Formula & System & Method & Remark & Result \\
\hline
W(110) (clean surface) & reaction C11H26NSi* → C8H17* + C3H9NSi* at a full inhibitor layer of (dimethylamino)dimethyl(octyl)silane (bound by SiMe2(nOct)(NMe2) → SiC11H26N* + CH3*; 1.3 per nm²), A = 1.48 nm² per cell & transition-state theory on r2SCAN+rVV10 & this method missed its lab check on layers' densities and losses; an unconfirmed saddle; the saddle may be that of another motion; with estimated vibrations & Arrhenius activation energy of the forward reaction at 250 °C 0.66 eV; log10 of the forward pre-exponential factor (in s⁻¹) at 250 °C 13.5; log10 of the forward rate constant in s⁻¹ at 250 °C 7.1; log10 of the forward turnover frequency in s⁻¹ at 250 °C, neglecting the reverse reaction 7.1 \\
a-HfO$_2$ with a surface OH coverage of 6.7 per nm² & reaction C7H5O2* + H* → PhCOOH at a full inhibitor layer of benzoic acid (bound by PhCOOH + OH* → C7H5O2* + H2O; 5.0 per nm²), A = 1.19 nm² per cell & transition-state theory on optB88-vdW//r2SCAN+rVV10 & r2SCAN+rVV10 missed its lab check on layers' densities and losses; one patch of a glass that a learned potential made & Arrhenius activation energy of the forward reaction at 250 °C 0.72 eV; log10 of the forward rate constant in s⁻¹ at 250 °C 6.7; log10(k_−1/s⁻¹) for the reverse step at 250 °C 11.7; E$_a$ for desorption of the gaseous product (Arrhenius, 250 °C) 1.14 eV; 250 °C desorption rate constant of the gaseous product, as log10(k/s⁻¹) 8.1 \\